DFT results

r²SCAN molecular dynamics run on fluorine-modified monoclinic HfO2(-111) (formerly bare, O substituted by 2 F, 10.7 per nm²), recoil ejection of HfF2 from the surface, one trajectory at 0 K in a 1.31 nm² cell, HfF2 recoiling as a unit along the outward normal with 10.88 eV, with 4 Hf-F bonds to the surface and Hf 1.63 Å under the highest atom, departing fragment: kicked atoms with clinging ligands, less any broken away (remark: may be off, as the trajectory didn't conserve energy well) finished: total on-site magnetic moment of the departing fragment's atoms at 16.85 fs = 0.00 μ_B, total on-site magnetic moment of the departing fragment's atoms at 34.72 fs = 0.00 μ_B, total on-site magnetic moment of the departing fragment's atoms at 55.72 fs = 0.00 μ_B, total on-site magnetic moment of the departing fragment's atoms at 82.72 fs = 0.00 μ_B, total on-site magnetic moment of the departing fragment's atoms at 109.72 fs = 0.00 μ_B, total on-site magnetic moment of the departing fragment's atoms at 147.46 fs = 0.00 μ_B
ωB97M-V//ωB97X-D3(BJ) run on the gas-phase ligand exchange Pt(CH3)F5 + Al(CH3)3 → Pt(CH3)2F4 + Al(CH3)2F (remark: not checked against measurements; a species has a lower, rearranged form; strong spin-orbit coupling is left out; a species is a high-lying triplet, not what would really form) finished: 298 K reaction enthalpy = -414.3 kJ mol⁻¹, ΔG of reaction at 100 °C and 1 bar = -409.3 kJ mol⁻¹, ΔG of reaction at 200 °C and 1 bar = -408.1 kJ mol⁻¹, ΔG of reaction at 300 °C and 1 bar = -406.8 kJ mol⁻¹, ΔG of reaction at 400 °C and 1 bar = -405.5 kJ mol⁻¹
RPBE run on Nb diffusion along the Σ17 (530)[001] symmetric tilt grain boundary in bcc Mo (remark: the same calculation in r2SCAN missed its lab check) finished: diffusion barrier of the Nb_MoV_Mo pair along [001] = 1.90 eV, diffusion barrier of the Nb_MoV_Mo pair along [3-50] = 1.90 eV, migration energy of the Nb interstitial or interstitialcy along [001] = 1.40 eV
r²SCAN+rVV10 run on Sn-doped antipolar orthorhombic Pbca ZrO2 with 6.25% of the cation sites occupied by Sn, polar-phase (111) in-plane lattice, ε∥ = +2%, this phase in its lowest-energy epitaxial orientation, single quasirandom Zr30Sn2O64 supercell finished: average Bader charge of Sn = 2.58 e, average Bader charge of Zr = 2.69 e, average Bader charge of O = -1.34 e
DD-r²SCAN run on monoclinic zirconia, carbon interstitial (C(i)), net spin moment: 1 μB for charge +3, 0 μB for charge +2, metastable defect configuration for charge +3 (remark: one charge is never the lowest (negative U); the host also self-traps holes; such values missed their lab check) finished: vertical emission energy for radiative capture of a hole by the defect in charge state +2 = 0.07 eV, optical ionization energy (vertical) for hole detrapping from charge +3 = 3.05 eV
DD-r²SCAN run on rhombohedral lanthanum aluminate, fluorine–magnesium defect pair (FO–MgAl), lowest-energy structure taken separately for each charge (remark: rough, as the host's stress is far from linear; the supercell may bias an open shell's anisotropy; not checked against measurements) finished: lowest eigenvalue of the elastic dipole tensor in charge state +2, with the Fermi level at the VBM (positive for lattice expansion) = 4.7 eV, median eigenvalue of Pij for q = +2 and EF = Ev (positive = lattice expansion) = 11.8 eV, highest principal component of the elastic dipole tensor, P_max (charge state +2, Fermi level at the valence band maximum, positive for expansion of the host) = 18.1 eV
r²SCAN+rVV10//rev-vdW-DF2 run on reaction Ni(dmap)* + H* → Ni* + Hdmap* on Al-terminated NiAl(100), Hdmap: 1-dimethylamino-2-propanol, dmap: 1-dimethylamino-2-propoxide (remark: this method puts whole depositions too far uphill) finished: reaction energy for separately adsorbed reactants and products = 1.96 eV
r²SCAN run on amorphous gallium zinc oxide with an atomic Ga:Zn ratio of 2:1, O atom (bonded to 2 Ga and 1 Zn; 2.69 Å from the defect) at interstitial H (charge -1; as a hydroxyl; nearest metals Ga at 2.5 Å, Zn at 2.5 Å, Zn at 2.5 Å, Ga at 3.0 Å and Ga at 3.0 Å) (remark: not checked against measurements; a learned potential made the glass; metals trap two of the electrons; includes a lasting rearrangement of the glass; without the cell's charged background, about 0.2 eV higher per unit of positive charge; with the core hole its sign may differ) finished: initial-state contribution to the O 1s binding energy shift from the average over O atoms in the defect-free film = 0.08 eV, initial-state oxygen 1s core-electron binding energy minus that of the same atom without the defect = -0.03 eV
r²SCAN+rVV10 run on densified form of amorphous SiO2, reaction Si-O + NH3 → Si-NH2 + H-O of one molecule with one Si-O bond, attack on Si bonded to 4 O, cleaving one typical 1.61 Å bond to O that bridges 2 Si at 148° (remark: not checked against measurements; the glass is a bond-switching model) finished: ΔE(free molecule + empty glass → pre-reaction complex) = -0.19 eV
r²SCAN run on amorphous indium gallium oxide with an atomic In:Ga ratio of 2:1, In atom (bonded to 5 O; to 6 O without the defect; 2.40 Å from the defect) at an O vacancy (charge 0; the missing O was bonded to 2 In and 1 Ga; nearest metals Ga at 1.7 Å, In at 1.9 Å, In at 2.4 Å, In at 3.0 Å and Ga at 3.1 Å) (remark: such values missed their lab check, which had only other elements; a learned potential made the glass) finished: quadrupole coupling constant C_Q of ¹¹⁵In = -184 MHz, EFG tensor asymmetry = 0.77
r²SCAN+rVV10 run on single Ni adatom on 3% biaxially tensile-strained Pt(111) (remark: not checked against measurements; the slab's magnetism may be an artefact) finished: lowest hopping diffusion barrier = 0.238 eV
r²SCAN run on amorphous mixed oxide of indium, gallium and zinc in the atomic proportions 3:1:1, In atom (bonded to 6 O at 2.09 to 2.37 Å) (the higher in coupling of 2 such), undefected host, quenched structure no. 6 (remark: such values missed their lab check, which had only other elements; a learned potential made the glass) finished: quadrupole coupling constant C_Q of ¹¹⁵In = 218 MHz, EFG tensor asymmetry = 0.63
rev-vdW-DF2 run on unfunctionalized GaN(10-10), ordered monolayer of the phosphonic acid C10H6F17O3P (R-PO(OH)2 → RPO3H* + H*, R = 1H,1H,2H,2H-perfluorodecyl, H* on a surface anion), molecular coverage 3.04 nm⁻², 1 per periodic cell (remark: not checked against measurements; protons moved, so the layer isn't quite the equation's product) finished: ΔE_rxn per molecule (vs uncoated surface + gas, negative if favourable) = -5.83 eV, monolayer formation energy per unit area from the uncoated surface and the gas (negative if favourable) = -17.7 eV/nm²
RPBE on r²SCAN geometries run on TiSi (titanium monosilicide) (Pnma, no. 62), manganese interstitial (Mn(i)) (remark: not checked against measurements) finished: Mn defect formation energy (reference: elemental bulk Mn) = 2.68 eV
r²SCAN+rVV10//rev-vdW-DF2 run on CH3CHOH adsorbed on Ir(111) precovered with 1.9 (Cp) per nm², 1.61 nm² cell (remark: the same calculation in rev-vdW-DF2 missed its lab check on clean surfaces; the layer has a lower arrangement that the search missed; the clean surface's cell may differ in width) finished: adsorption energy relative to that on the clean surface (positive = destabilized) = 0.19 eV
HSE06 run on N on O's site near the interface of amorphous HfO2 on amorphous InGa3Zn2O8, 1.9 Å into the amorphous HfO2 from interface 1, at a site bonded to 3 Hf + 1 Zn (remark: one site in one model; one charge is only metastable; includes a wider rearrangement of the stack; this method missed its lab check) finished: E(+1/0) − EV, with EV of amorphous InGa3Zn2O8 = 3.21 eV, Ec − E(+1/0), amorphous InGa3Zn2O8 = -0.35 eV, E(+1/0) − EV, with EV of amorphous HfO2 = 2.66 eV, Ec − E(+1/0), amorphous HfO2 = 2.89 eV